Calculated properties

r2SCAN meta-GGA predicts that IrBi2 (space group C2/m) has a mean atomic volume of 26.6 Å^3/atom. DFT-LDA gives the (100) Sc3SeS2 surface (space group Immm) (3.7-Å-thick slab) a DOS near EF (about ±0.2 eV) of 0.705 states/eV per atom. B1WC predicts that the point defect Nb_{V} in zircon-type bismuth vanadate (sublattice concentration 1/6) has a theoretical widest band gap in the vicinity of the Fermi level of 3.443 eV and a theoretical occupied-unoccupied gap of 3.443 eV. GGA-PBEsol gives the (110) Sr2MgBi2 surface (space group Cmc21) (14.1-Å-thick slab) a surface energy γ of 0.76 J/m2. optB88-vdW gives the point defect Si_{B} (site 2 of 2) in LiZnBO3 (space group P-1) (sublattice concentration 1/8) (remark: doubtful: it includes the strain energy of another functional's geometry) a ΔE_sub of 2.14 eV. DFT-LDA gives the (110) Sc2RuSn surface (space group P4/mmm) (6.8-Å-thick slab) a theoretical energy gap of 0.00 eV. r2SCAN meta-GGA gives the point defect Zr_{V} in sodium hexafluorovanadate(III) (space group P21/c) (sublattice concentration 1/4) a unit cell dimension a of 5.506 Å, a b of 5.770 Å, a unit-cell parameter c of 9.647 Å, a ⟨d⟩ from the doped site to its 6 NNs of 2.013 Å and a per-atom volume change ΔV/V0 of 3.103 %. DFT-LDA gives Sn substituting for Al (site 1 of 3) in Co4CuAl5 (space group P4/mmm) (20% Sn) a DOS near EF (about ±0.4 eV) of 0.523 states/eV per atom.